HSE06 run on WAg₅ in R32, No. 155 finished: bulk modulus = 126 GPa
r2SCAN+D3(BJ) run on Na₂Cu₂SeTe in P-6m2, No. 187 (remark: doubtful: it includes the strain energy of another functional's geometry) finished: formation energy = -0.63 eV/atom
PBEsol run on BaAl₂S₂Se₂ in Cccm, No. 66 finished: mean electronic relative permittivity = 5.025, long-wavelength refractive index (mean over directions) = 2.242
r2SCAN run on In₃AlP₂As₂ in Amm2, No. 38, under uniaxial strain of +1% in the [001] direction finished: volume = 25.7 Å³/atom
PET-OMAD-S (machine-learned potential) run on LuSi₂TaO₈ in I-4m2, No. 119 finished: lowest optical phonon at the zone centre (negative if imaginary) = 139.4 cm⁻¹, mean lattice thermal conductivity at 300 K = 12.38 W/(m K), lattice thermal conductivity across the c axis at 300 K = 11.37 W/(m K), lattice thermal conductivity along the c axis at 300 K = 14.42 W/(m K), mean lattice thermal conductivity at 300 K with a single isotope of each element = 12.40 W/(m K)
PBEsol run on TiMoNiAl in F-43m, No. 216 finished: elastic Debye temperature = 414.1 K
r2SCAN run on Si5C3 in R3m, +2% uniaxial strain along [0001] finished: lowest optical phonon at the zone centre (negative if imaginary) = 109.7 cm⁻¹
PBEsol run on Sc2InAlN4 in Pm, +2% uniaxial strain along [010], other dimensions held (remark: without LO-TO splitting) finished: highest zone-center phonon = 647 cm-1
BEEF-vdW run on Ta₂Ru₃IrAl₂ in P4mm, No. 99 finished: volume = 14.9 Å³/atom
PBEsol run on CaGeO in P4/nmm (remark: without LO-TO splitting) finished: highest zone-center phonon = 386 cm-1
PBEsol run on MgSc₃Ag₂ in P4/mmm, No. 123 finished: density of states within about 0.2 eV of the Fermi level = 1.020 states/eV per atom, shear modulus (Hill average) = 29.23 GPa, Young's modulus (Hill average) = 76.73 GPa, elastic constant C11 = 101.9 GPa, elastic constant C12 = 59.14 GPa, elastic constant C13 = 60.69 GPa
SCAN+rVV10 run on InGa₂N₃ in I-4m2, No. 119, under uniaxial strain of -1.5% in the [001] direction finished: energy relative to the unstrained cell = 1.337 meV/atom, uniaxial stress, positive in tension = -2.138 GPa
PET-MAD-S 1.6 (machine-learned potential) run on ZrRhPdAu in Pmmm, No. 47, under uniaxial strain of +1.6% in the [010] direction finished: volume = 16.4 Å³/atom
r2SCAN run on Al₂RuCu in Fm-3m, No. 225 finished: density = 6.945 g/cm³, mean distance to the nearest neighbour = 2.570 Å, lattice constant a = 5.935 Å, mean distance from the Al site to its 8 nearest neighbours = 2.570 Å
r2SCAN run on Zr₂AgAuZn₂ in Amm2, No. 38 finished: density of states within about 0.4 eV of the Fermi level = 0.566 states/eV per atom, highest zone-centre vibration of the computed cell = 228.4 cm⁻¹, energy of mixing from ZrAgZn and ZrAuZn in the P-6m2 structure = -1.985 meV/atom
MACE-MPA-0 (machine-learned potential) run on Ca₄Mg₄Sn₃Ge in I4mm, No. 107 finished: transverse speed of sound in a polycrystal = 2.643 km/s, elastic Debye temperature = 293.1 K